DFT results

* the reaction AlHF* → AlF* + H* on W(110): r²SCAN+rVV10//rev-vdW-DF2 (remark: the same calculation in rev-vdW-DF2 missed its lab check) intrinsic activation energy of the surface step, from the adsorbed reactant 0.05 eV
* reaction Ni(iPr-amd)2* → Ni(iPr-amd)* + iPr-amd* on Ni-terminated δ-Ni2Si(100) (axes b < a < c), iPr-amd: N,N'-diisopropylacetamidinate: rev-vdW-DF2 (remark: this method missed its lab check; DFT didn't follow the whole path) intrinsic activation energy of the surface step, from the adsorbed reactant 0.59 eV, transition-state level on the energy profile, with the gas-phase reactant as zero -2.61 eV
* the gas-phase dissociation RhCp(thf)⁻ (in loosely held pieces) → Rh(thf) + Cp⁻, thf: tetrahydrofuran: ωB97M-V//ωB97X-D3(BJ) (remark: not checked against measurements; a ground state's spin is unsure) dissociation energy (T = 0 K) 1.63 eV
* single Rh atom adsorbed on Ta(100): r²SCAN+rVV10 (remark: this method missed its lab check on metal adatoms) adatom binding energy relative to the free atom (negative = bound) -7.330 eV
* solid Mo(C11H14)(CO)3 (C11H14 has SMILES CC1Cc2ccccc2C1C), molecular crystal, space group P212121, 4 formula units per primitive cell, hypothetical packing copied from the Cr analogue: PBE0-D4//rev-vdW-DF2 (remark: the same calculation in rev-vdW-DF2 missed its lab check on differences between like compounds) magnitude of the static lattice energy (vibrations neglected) 108.7 kJ mol⁻¹, sublimation enthalpy at 298 K, estimated as the static lattice energy magnitude minus 2RT 103.7 kJ mol⁻¹, D4 contribution to ΔE_sub (static) 96.0 kJ mol⁻¹
* wurtzite Al0.75Sc0.25N containing 4.17 at.% indium relative to total cations, fully relaxed Al34Sc12In2N48 supercell, one special quasi-random structure: r²SCAN+rVV10 mean basal-plane Born effective charge of Al (⊥ c) 2.61 e, mean Z*_∥(Al), parallel to c 2.72 e, mean basal-plane Born effective charge of Sc (⊥ c) 2.99 e, mean Z*_∥(Sc), parallel to c 3.26 e, mean basal-plane Born effective charge of In (⊥ c) 2.71 e, mean Z*_∥(In), parallel to c 2.93 e
* Al3V [I4/mmm], 0.2 at.% excess V, D022 structure: PBEsol + transition-state theory with r²SCAN vibrations (remark: the same calculation in r2SCAN missed its lab check on diffusion in compounds; a lower path may exist) local Arrhenius slope −k_B ∂ln D/∂(1/T) at 300 °C for net-transport, non-tracer D of Al along c 2.60 eV, lg D of Al parallel to c at 100 °C, mass-transport diffusivity rather than tracer diffusivity, D in cm² s⁻¹ -36.6, lg D of Al parallel to c at 300 °C, mass-transport diffusivity rather than tracer diffusivity, D in cm² s⁻¹ -24.3, lg D of Al parallel to c at 400 °C, mass-transport diffusivity rather than tracer diffusivity, D in cm² s⁻¹ -20.9
* (110) slab in vacuum with 12 cation layers cleaved from bulk rock-salt GaN (space group Fm-3m), uncovered surfaces: one-shot HSE06 on r²SCAN+rVV10 orbitals and geometries (remark: not checked against measurements; it may have no barrier to the lower form; only metastable; the k-mesh can miss a band edge) ionization energy averaged over both surfaces 6.07 eV, mean electron affinity of the two faces 3.82 eV, calculated band gap (counting any surface states) 2.2 eV
* Ga⁻ formation from gaseous Ga(OH2) by electron attachment with loss of neutral H2O: ωB97M-V//ωB97X-D3(BJ) (remark: not checked against measurements; an atom's spin-orbit lowering may be too small) minimum energy thermochemically required for the reaction at 0 K 0.00 eV
* wurtzite GaN containing 33.3 at.% indium relative to total cations, (0001) film, +2% biaxial strain, Ga32In16N48 SQS cell, homogeneous polarization switching via the h-BN-like structure: r²SCAN (remark: not checked against measurements) energy barrier to polarisation reversal, ΔE_b 423.2 meV per formula unit, energy difference between the reversed and initial states at fixed dopant positions 0.2 meV per formula unit, spontaneous polarization P_s (half the switched charge along c) 115.8 μC/cm2
* LiSn [P2/m], geometry optimized at the r²SCAN level, axis convention b < a < c: r²SCAN with spin–orbit coupling + Boltzmann transport with a constant relaxation time (remark: the same calculation in r2SCAN missed its lab check on Hall coefficients for a constant mean free path; so anisotropic that a polycrystal's value can lie far from the mean) ordinary R_H at 295 K (low-field limit, directional average, negative if electron-like) 0.639 ×10⁻¹⁰ m³/C
* missing oxygen atom in amorphous In-Ga-Zn oxide with In, Ga and Zn in the atomic ratio 2:1:2, mean over 5 sites with 2 In + 1 Ga + 1 Zn around the O site, Fermi level at the conduction band minimum, against ½O2: HSE (remark: a learned potential made the glass; not checked against measurements) formation energy in charge state +2 3.10 eV